Cu2FePt [I-4m2] by r²SCAN+rVV10 → density of states within about 0.4 eV of the Fermi level 0.557 states/eV per atom, spin polarisation near the Fermi level -55.57 %, largest spin moment on one atom 3.345 μB
La2SnY [P4/mmm], lead dopant on a tin site, Pb doping level: 25% by r²SCAN+SOC → density of states within about 0.4 eV of the Fermi level 1.163 states/eV per atom
LaScC [Pmmn], Y substituting for La, 1 in 12 by HSE06 → density of states within about 0.4 eV of the Fermi level 0.569 states/eV per atom
tungsten semicarbide (W2C) [P-31m], chromium dopant on a tungsten site, 1 of 18 replaced by PBEsol → density of states within about 0.4 eV of the Fermi level 0.576 states/eV per atom
C2CrSc2 [C2/m] by r2SCAN → density of states within about 0.4 eV of the Fermi level 0.556 states/eV per atom
In4LaSr3 [P4/mmm] by PBEsol → density of states within about 0.4 eV of the Fermi level 0.615 states/eV per atom
nickel trialuminide (NiAl3) [Pmmm] by WC → density of states within about 0.4 eV of the Fermi level 0.396 states/eV per atom
Mo5Ta4 [I4/mmm], zirconium dopant on a tantalum site, 1 of 12 replaced by PBEsol → density of states within about 0.4 eV of the Fermi level 0.686 states/eV per atom
MoTaW4 [P2_1/m], zirconium dopant on a tantalum site, 1 of 4 replaced by PBEsol → density of states within about 0.4 eV of the Fermi level 0.435 states/eV per atom
Ni2PtSn4 [R-3m] by PBEsol → density of states within about 0.4 eV of the Fermi level 0.362 states/eV per atom
N5V2W3 [P-6m2], neutral missing vanadium atom, 40-atom supercell by HSE06 → density of states within about 0.4 eV of the Fermi level 0.300 states/eV per atom
Ba2Ga4PtZn3 [P-4m2] by r²SCAN+SOC → density of states within about 0.4 eV of the Fermi level 0.458 states/eV per atom
Ag7Pt [Fm-3m], neutral interstitial nitrogen, 32-atom supercell by HSE12s → density of states within about 0.4 eV of the Fermi level 0.228 states/eV per atom
CdCo2Si [Cmmm] by r2SCAN → density of states within about 0.4 eV of the Fermi level 0.582 states/eV per atom, shear modulus (Hill average) 89.63 GPa, Young's modulus (Hill average) 229.6 GPa, Poisson's ratio (Hill average) 0.281, longitudinal speed of sound in a polycrystal 5.816 km/s, transverse speed of sound in a polycrystal 3.212 km/s
In7Sn5 [Pmm2], aluminum dopant on a tin site (next to 6 In and 6 Sn), Al doping level: 20% by r2SCAN (remark: doubtful) → density of states within about 0.4 eV of the Fermi level 0.434 states/eV per atom
Ca5Pb3 [P6_3/mcm], indium dopant on a lead site, 1 of 12 replaced by PBEsol → density of states within about 0.4 eV of the Fermi level 0.674 states/eV per atom
Ag7Cu2 [C2/m] by r²SCAN+D3(BJ)-ATM → density of states within about 0.4 eV of the Fermi level 0.270 states/eV per atom
AgPdSc [Cmcm], neutral missing silver atom, 36-atom supercell by optB88-vdW → density of states within about 0.4 eV of the Fermi level 0.510 states/eV per atom
Al2RhW [Cmmm] by HSE06 → density of states within about 0.4 eV of the Fermi level 0.369 states/eV per atom
V2MoFe [P4/mmm], neutral V vacancy, 32-atom cell by vdW-DF2 → density of states within about 0.4 eV of the Fermi level 0.870 states/eV per atom
In3Mg2Pd4 [P-3m1], gold dopant on a palladium site (14-fold site), 1 of 16 replaced by r²SCAN+rVV10 → density of states within about 0.4 eV of the Fermi level 0.319 states/eV per atom
Hf3O4Zr5 [Imm2] by r2SCAN → density of states within about 0.4 eV of the Fermi level 0.480 states/eV per atom, energy of mixing from Zr2O and Hf2O in the P42/mnm structure 0.712 meV/atom
AuNi2Sn4 [R-3m], molybdenum dopant on a gold site, 1 of 4 replaced by r2SCAN → density of states within about 0.4 eV of the Fermi level 0.400 states/eV per atom
CoFe5Ni4 [P4/mmm], zinc dopant on an iron site (site 2 of 3), Zn doping level: 10% by PBEsol → density of states within about 0.4 eV of the Fermi level 0.875 states/eV per atom, spin polarisation near the Fermi level -31.04 %, net spin moment of the cell 30.42 μB, largest spin moment on one atom 2.615 μB
AuNi4Sc [F-43m], neutral nickel-on-gold antisite, 24-atom supercell by PBEsol → density of states within about 0.4 eV of the Fermi level 1.233 states/eV per atom, spin polarisation near the Fermi level -7.50 %, net spin moment of the cell 1.042 μB, largest spin moment on one atom 0.263 μB
AlCuTi [P-6m2] by HISS → density of states within about 0.4 eV of the Fermi level 0.482 states/eV per atom
As4Si2Sn [P-42m], neutral silicon self-interstitial, 28-atom supercell by PBEsol → density of states within about 0.4 eV of the Fermi level 0.149 states/eV per atom
Nb4InGaC2 [P-6m2], neutral Ar interstitial, 32-atom cell by PBEsol → density of states within about 0.4 eV of the Fermi level 0.405 states/eV per atom
Ni3RuSi8 [Fmmm], arsenic dopant on a silicon site, 1 of 16 replaced by optB88-vdW → density of states within about 0.4 eV of the Fermi level 0.221 states/eV per atom
Ti2Ir2In [P4/mbm], neutral In-on-Ir antisite, 40-atom cell by r²SCAN+SOC → density of states within about 0.4 eV of the Fermi level 0.515 states/eV per atom
Nb4W3 [C2/m] by mBEEF → density of states within about 0.4 eV of the Fermi level 0.758 states/eV per atom
Nb3Ta5W8 [Cmm2] by r²SCAN+SOC → density of states within about 0.4 eV of the Fermi level 0.770 states/eV per atom